DFT results

Within transition-state theory on optB88-vdW//r2SCAN+rVV10, MoO2Cl2 adsorbed on a full inhibitor layer of butanal (bound by butanal → C4H7O* + ½ H2; 5.6 per nm²) on bare (100) face of TiN (1.78 nm² supercell) (remark: not checked against measurements; it binds more strongly between the inhibitors; its electronic state is in doubt; rates may be too high at low temperature; with estimated vibrations) is found to have an Arrhenius activation energy Ea,des for desorption of the intact molecule, T = 400 °C of 0.61 eV, a common logarithm of k_des in s⁻¹ for the molecularly adsorbed species leaving intact at 250 °C of 10.5, a common logarithm of k_des in s⁻¹ for the molecularly adsorbed species leaving intact at 400 °C of 11.9 and a common logarithm of k_des in s⁻¹ for the molecularly adsorbed species leaving intact at 550 °C of 12.7.